According to hybrid DFT (HSE06), V_P near the interface of a HfO₂ layer on the In-terminated InP(001) surface (2.0 Å into the InP from interface 2, the lower cation-terminated (001) face of InP against HfO2, at a site bonded to 4 In) (remark: one site in one model) has a total spin moment in charge state -4 of 1 Bohr magnetons, a shortest In···In separation across the vacancy, charge state -4 of 2.85 Å and a largest Hirshfeld atomic magnetic moment, on In, in charge state -4 of 0.33 Bohr magnetons.
According to hybrid DFT (HSE06), a near-interface H_i at the GaN(11̄00)/Si₃N₄ interface (0.0 Å into the GaN from interface 2, bonded to 1 N at charge +1, bonded to 1 Si at charge -1) (remark: one site in one model; its depth differs with its charge) has a total spin moment in charge state -1 of 0.00 Bohr magnetons, a length of the shortest bond formed by the H atom, with Si, charge state -1 of 1.498 Å and an intrinsic atomic orbital charge, H atom, q = -1 of -0.19 e.
According to hybrid DFT (HSE06), the Ga_Si defect near the interface of SiO₂ with the polar faces of Al₀.₂₅Ga₀.₇₅N (1.8 Å into the amorphous SiO2 from interface 1, the metal face, (0001), of Al0.25Ga0.75N against SiO2, at a site bonded to 4 O) (remark: one site in one model) has a total spin moment in charge state 0 of 1 Bohr magnetons, a length of the shortest bond formed by the Ga atom, with O, charge state 0 of 1.762 Å, an intrinsic atomic orbital charge, Ga atom, q = 0 of 1.21 e and a largest Hirshfeld atomic magnetic moment, on O, in charge state 0 of 0.66 Bohr magnetons.
At the hybrid DFT (HSE06) level, an O vacancy near the interface of nitrided SiO2 on Si0.75Ge0.25(110) strained to Si (3.4 Å into the amorphous SiO2 from interface 1, at a site bonded to 2 Si) (remark: one site in one model) shows a total spin moment in charge state +2 of 0.00 Bohr magnetons and a shortest Si···Si separation across the vacancy, charge state +2 of 4.21 Å.
At the hybrid DFT (HSE06) level, the C-for-Si substitution in the near-interface region of the SiO₂/4H-SiC(112̄0) stack (0.9 Å into the 4H-SiC from interface 1, at a site bonded to 3 C + 1 O) (remark: one site in one model) shows a total spin moment in charge state 0 of 0.00 Bohr magnetons, a length of the shortest bond formed by the C atom, with O, charge state 0 of 1.418 Å and an intrinsic atomic orbital charge, C atom, q = 0 of 0.28 e.
At the hybrid DFT (HSE06) level, oxygen vacancy with incorporated hydrogen near the interface between amorphous HfO₂ and the amorphous SiO₂ beneath it (5.5 Å into the amorphous SiO2 from interface 1) (remark: one site in one model) shows a total spin moment in charge state +1 of 0.00 Bohr magnetons, a length of the shortest bond formed by the H atom, with Si, charge state +1 of 1.449 Å and an intrinsic atomic orbital charge, H atom, q = +1 of -0.13 e.
At the hybrid DFT (HSE06) level, an As vacancy near the interface of pseudomorphic Al0.25Ga0.75As on GaAs(001) (6.4 Å into the GaAs from interface 1, at a site bonded to 4 Ga) (remark: one site in one model) shows a total spin moment in charge state 0 of 1 Bohr magnetons, a shortest Ga···Ga separation across the vacancy, charge state 0 of 2.89 Å and a largest Hirshfeld atomic magnetic moment, on Ga, in charge state 0 of 0.31 Bohr magnetons.
At the hybrid DFT (HSE06) level, interstitially incorporated Ge close to where the HfO₂/SiO₂ stack meets a strained Si₀.₇₅Ge₀.₂₅(001) layer pseudomorphic to Si (7.0 Å into the Si0.75Ge0.25 from interface 4, the lower (001) face of Si0.75Ge0.25 against SiO2, bonded to 2 Ge + 4 Si at charge +2, bonded to 3 Si at charge -2) (remark: one site in one model) shows a total spin moment in charge state -2 of 0.00 Bohr magnetons, a length of the shortest bond formed by the Ge atom, with Si, charge state -2 of 2.329 Å and an intrinsic atomic orbital charge, Ge atom, q = -2 of -0.34 e.
According to hybrid DFT (HSE06), a vacant O site with H introduced at the defect near the boundary between SiO₂ and (001)-oriented Si (1.1 Å into the amorphous SiO2 from interface 1) (remark: one site in one model) has a total spin moment in charge state -1 of 0.00 Bohr magnetons, a length of the shortest bond formed by the H atom, with Si, charge state -1 of 1.447 Å and an intrinsic atomic orbital charge, H atom, q = -1 of -0.15 e.
According to hybrid DFT (HSE06), an O vacancy near the interface of orthorhombic Hf₀.₅Zr₀.₅O₂(100) on amorphous Al₂O₃ (5.1 Å into the amorphous Al2O3 from interface 2, at a site bonded to 3 Al) (remark: one site in one model) has a total spin moment in charge state +1 of 1 Bohr magnetons, a shortest Al···Al separation across the vacancy, charge state +1 of 3.20 Å and a largest Hirshfeld atomic magnetic moment, on Al, in charge state +1 of 0.45 Bohr magnetons.
According to hybrid DFT (HSE06), a nitrogen dangling bond with two Ga neighbours and one Al neighbour plus an added F atom, near the interface of Si₃N₄ grown on the polar faces of Al₀.₂₅Ga₀.₇₅N (1.1 Å into the Al0.25Ga0.75N from interface 2, the N face, (000-1), of Al0.25Ga0.75N against Si3N4) (remark: one site in one model; the passivant doesn't stay bonded at the defect; the defect moves or rebonds away from this site) has a total spin moment in charge state -1 of 1 Bohr magnetons, a length of the shortest bond formed by the F atom, with Si, charge state -1 of 1.739 Å, an intrinsic atomic orbital charge, F atom, q = -1 of -0.52 e and a largest Hirshfeld atomic magnetic moment, on N, in charge state -1 of 0.74 Bohr magnetons.
According to hybrid DFT (HSE06), an O vacancy with added S near the interface of amorphous SiO2 on amorphous InGaZnO4 (0.8 Å into the amorphous InGaZnO4 from interface 1) (remark: one site in one model; the passivant doesn't stay bonded at the defect; its depth differs with its charge) has a total spin moment in charge state +6 of 0.00 Bohr magnetons, a length of the shortest bond formed by the S atom, with O, charge state +6 of 1.531 Å and an intrinsic atomic orbital charge, S atom, q = +6 of 1.71 e.
At the hybrid DFT (HSE06) level, the F adatom on freestanding monolayer 2H-MoS₂ under 4% biaxial tensile strain (remark: such sites, shapes and spins missed their lab check) shows a total magnetic moment (spin only) in charge state +1 of 0.0 Bohr magnetons, a d(F–S) to the nearest neighbour at q = +1 of 1.58 Å, a F height above the top atomic layer in charge state +1 of 1.38 Å, a Bader charge on F (q = +1) of -0.68 e, a total magnetic moment (spin only) in charge state -1 of 0.0 Bohr magnetons and a d(F–S) to the nearest neighbour at q = -1 of 2.46 Å.
At the hybrid DFT (HSE06) level, an O vacancy with added F near the interface of amorphous ZrO2 on amorphous SiO2 (0.3 Å into the amorphous ZrO2 from interface 1) (remark: one site in one model) shows a total spin moment in charge state +1 of 0.00 Bohr magnetons, a length of the shortest bond formed by the F atom, with Si, charge state +1 of 1.627 Å and an intrinsic atomic orbital charge, F atom, q = +1 of -0.51 e.
According to hybrid DFT (HSE06), Cs adatom on free-standing monolayer 2H-WSe₂ (remark: such sites, shapes and spins missed their lab check) has a total magnetic moment (spin only) in charge state +1 of 0.0 Bohr magnetons, a d(Cs–Se) to the nearest neighbour at q = +1 of 3.70 Å, a Cs height above the top atomic layer in charge state +1 of 3.16 Å and a Bader charge on Cs (q = +1) of 0.92 e.
At the hybrid DFT (HSE06) level, interstitial oxygen near the interface of an Al₂O₃ layer on Ga-terminated GaAs(001) (1.4 Å into the amorphous Al2O3 from interface 2, the lower cation-terminated (001) face of GaAs against Al2O3, bonded to 1 Al + 1 O at charge 0, bonded to 1 Al + 1 Ga at charge -2) (remark: one site in one model) shows a total spin moment in charge state -2 of 0.00 Bohr magnetons, a length of the shortest bond formed by the O atom, with Al, charge state -2 of 1.744 Å and an intrinsic atomic orbital charge, O atom, q = -2 of -0.88 e.